DFT results

[MACE-MPA-0 (machine-learned potential)] LuZr3N4 (Pm-3m, cubic): polycrystalline longitudinal sound velocity = 7.276 km s⁻¹, polycrystalline shear wave velocity = 4.237 km s⁻¹, ΘD (elastic) = 606.3 K
[DFT (LDA)] GaB2P3 (Imm2, orthorhombic): polycrystalline longitudinal sound velocity = 8.739 km s⁻¹, polycrystalline shear wave velocity = 5.441 km s⁻¹, ΘD (elastic) = 745.7 K
[DFT-HSE06] W2ZnSe4 (Fd-3m, cubic): polycrystalline longitudinal sound velocity = 3.954 km s⁻¹, polycrystalline shear wave velocity = 1.707 km s⁻¹, ΘD (elastic) = 208.7 K
[MACE-MPA-0 (machine-learned potential)] Bi12SnO20 (I23, cubic): polycrystalline longitudinal sound velocity = 3.017 km s⁻¹, polycrystalline shear wave velocity = 1.748 km s⁻¹, ΘD (elastic) = 224.5 K
[DFT-HSE06] TaMoNiAl (F-43m, cubic): polycrystalline longitudinal sound velocity = 5.618 km s⁻¹, polycrystalline shear wave velocity = 3.018 km s⁻¹, ΘD (elastic) = 410.5 K
[DFT-PBEsol] Al3P2As (Cm): polycrystalline longitudinal sound velocity = 7.017 km s⁻¹, polycrystalline shear wave velocity = 3.917 km s⁻¹, ΘD (elastic) = 469.0 K
[SevenNet-0 (machine-learned potential)] MgTiPd2 (Fm-3m, cubic): polycrystalline longitudinal sound velocity = 4.310 km s⁻¹, polycrystalline shear wave velocity = 1.320 km s⁻¹, ΘD (elastic) = 177.4 K
[PET-OMat-S (machine-learned potential)] Ca6ZrO8 (Fm-3m): polycrystalline longitudinal sound velocity = 7.185 km s⁻¹, polycrystalline shear wave velocity = 4.265 km s⁻¹, ΘD (elastic) = 572.0 K
[MACE-MPA-0 (machine-learned potential)] Hf3TiCN3 (Pm-3m, cubic): polycrystalline longitudinal sound velocity = 6.863 km s⁻¹, polycrystalline shear wave velocity = 4.022 km s⁻¹, ΘD (elastic) = 591.0 K
[DFT-HSE06] Sr4NiPtZn2N2 (I4/mmm, tetragonal): polycrystalline longitudinal sound velocity = 4.093 km s⁻¹, polycrystalline shear wave velocity = 2.197 km s⁻¹, ΘD (elastic) = 261.1 K
[DFT-PBEsol] Zr2TiMnAl3 (P6mm, hexagonal): polycrystalline longitudinal sound velocity = 6.253 km s⁻¹, polycrystalline shear wave velocity = 3.796 km s⁻¹, ΘD (elastic) = 488.8 K
[PET-OMat-S (machine-learned potential)] ScZrRuIr (F-43m, cubic): polycrystalline longitudinal sound velocity = 5.113 km s⁻¹, polycrystalline shear wave velocity = 2.710 km s⁻¹, ΘD (elastic) = 349.2 K
[PET-OMAD-S+D3(BJ) (machine-learned potential)] NaAgSe (F-43m, cubic): polycrystalline longitudinal sound velocity = 3.736 km s⁻¹, polycrystalline shear wave velocity = 1.863 km s⁻¹, ΘD (elastic) = 225.5 K
[PET-MAD-S 1.6 (machine-learned potential)] MgHfIrAl (F-43m, cubic): polycrystalline longitudinal sound velocity = 4.531 km s⁻¹, polycrystalline shear wave velocity = 2.362 km s⁻¹, ΘD (elastic) = 309.5 K
[DFT-HSE06] Ba3PtAu2As3 (R32, rhombohedral): polycrystalline longitudinal sound velocity = 3.510 km s⁻¹, polycrystalline shear wave velocity = 1.954 km s⁻¹, ΘD (elastic) = 215.7 K
[DFT-PBEsol] Ca3YPt4Cd2 (C2, monoclinic): polycrystalline longitudinal sound velocity = 3.776 km s⁻¹, polycrystalline shear wave velocity = 1.878 km s⁻¹, ΘD (elastic) = 225.4 K